Task: estimate the DD-PBE0 on HSE06 geometries result for Ca on Ga's site next to a vacancy of N in wurtzite GaN [P63mc] (charge +1, spin 1/2, about Cs symmetry, nucleus: Ga with 3 N at 1.88 to 1.89 Å, 3.61 Å from the atom with the most spin) (remark: rough, as it's sensitive to the k-mesh; the isotropic part lacks core polarization).
Answer: isotropic ⁶⁹Ga hyperfine coupling a -11.5 MHz and axial ⁶⁹Ga hyperfine coupling b (A∥ = a + 2b) 21.5 MHz